Computed values

Q: What does PBEsol give for Ga2GeSe (I-42d) (at 4 GPa) (remark: without LO-TO splitting)?
A: The highest Γ-point phonon frequency is 309 cm^-1.

Q: What does rSCAN give for Y2CoPdC (P4/mmm)?
A: The density of states within about 0.2 eV of the Fermi energy is 0.451 states/eV per atom.

Task: estimate the BEEF-vdW result for Cs3La3S3SeTe2 (No. 8).
Answer: E_form -1.8 eV atom⁻¹

Task: estimate the AM05 result for hexagonal cadmium(II) sulfide (under uniaxial strain of -1% in the [0001] direction) (remark: doubtful).
Answer: mean high-frequency relative permittivity 6.077 and zero-frequency electronic refractive index (directional average) 2.465
In the lab, unstrained CdS (P63mc) shows an electronic permittivity of 5.24. In the lab, unstrained CdS (wurtzite, P63mc) shows a refractive index of 2.529.

Q: What does HSE12s give for Ti6Ga2N (P-3m1)?
A: The computed energy gap is 0.0 eV.

Task: estimate the CHGNet 0.3.0 (machine-learned potential) result for AlCaGa3O7 (No. 1) (under uniaxial strain of +2% in the [010] direction).
Answer: atomic volume 14 Å³ per atom

Q: What does LDA give for CsCl-type TlY (Pm-3m)?
A: The computed energy gap is 0.0 eV.

Q: What does PET-OMAD-S (machine-learned potential) give for C3Ge2Si3 (No. 156) (applied [11-20]–[1-100] shear of +1.5%)?
A: The total energy per atom referenced to zero strain is 0.773 meV/atom and the shear stress is 1.291 GPa.

Q: What does PBEsol give for HfO6SiSn2 (No. 146)?
A: The direction-averaged hole mass mh (harmonic mean) is 0.458 m0.

Task: estimate the HSE12s result for In3NiPd2 (No. 164).
Answer: computed energy gap 0.0 eV

Q: What does PET-OMat-S (machine-learned potential) give for RhTa5 (No. 123) (+2% biaxial strain parallel to (001))?
A: The softest optical mode frequency at q = 0 (negative if unstable) is 61.22 cm^-1.

Task: estimate the r2SCAN result for Si4C3Ge (P-43m) (at 6 GPa).
Answer: unit-cell parameter a 4.607 angstrom, mass density 3.753 g/cm3, mean nearest-neighbor separation 1.971 angstrom, shortest Ge–neighbor distance in the first coordination shell 2.175 angstrom, longest Ge bond length in the first coordination shell 2.175 angstrom and relative volume change -3.350 %

Task: estimate the PBEsol result for CoGeSn (No. 216).
Answer: bulk modulus B0 121 GPa

Q: What does optB86b-vdW give for ordered Ga0.5Al0.5As0.75Sb0.25 (No. 5)?
A: The atomic volume is 25 Å³ per atom.

Q: What does r2SCAN give for La6InAgZn4 (I4/mmm) (+2.4% uniaxial strain along [001])?
A: The density of states within about 0.4 eV of the Fermi energy is 0.921 states/eV per atom, the total energy per atom referenced to zero strain is 1.680 meV/atom and the uniaxial tensile stress (negative in compression) is 0.797 GPa.

Q: What does r2SCAN give for Ge6Ta2Ti (No. 21)?
A: The unit-cell parameter a is 4.936 angstrom, the cell length b is 8.574 angstrom, the c-axis lattice parameter is 6.762 angstrom, the mass density is 9.813 g/cm3, the mean nearest-neighbor separation is 2.655 angstrom and the mean bond length at the Ta site for 10-fold coordination is 2.786 angstrom.

Task: estimate the PBEsol result for Cu2Ge2LaMg (No. 164) (at the lattice parameters of MgLaPd2Ge2).
Answer: intrinsic resistivity at 300 K 27 uOhm cm

Q: What does HSE06 give for Ir2MgSn2 (No. 164) (-1.5% biaxial strain parallel to (11-20))?
A: The atomic volume is 18 Å³ per atom.

Task: estimate the r2SCAN result for PtSnS (Pca21).
Answer: softest optical mode frequency at q = 0 (negative if unstable) 88.10 cm^-1, average lattice thermal conductivity at room temperature 12.70 W/(m K) and orientation-averaged phonon thermal conductivity at room temperature for isotopically pure material 13.17 W/(m K)

Q: What does r2SCAN give for CPbSiSn (No. 156)?
A: The density of states within about 0.2 eV of the Fermi energy is 0.307 states/eV per atom and the ⟨vF⟩ is 7.948 10⁵ m/s.

Task: estimate the r2SCAN result for ZnCN2 (I-42d) (at 4 GPa).
Answer: softest optical mode frequency at q = 0 (negative if unstable) 51.17 cm^-1

Q: What does LDA give for InIr2Sc (No. 123)?
A: The density of states within about 0.2 eV of the Fermi energy is 0.185 states/eV per atom and the ⟨vF⟩ is 5.740 10⁵ m/s.

Task: estimate the GW (G0W0 from HSE06) result for BiCl6Cs2Li (No. 225).
Answer: computed energy gap 6.0 eV

Task: estimate the r2SCAN+SOC result for kiddcreekite Cu6S8SnW.
Answer: atomic volume 20 Å³ per atom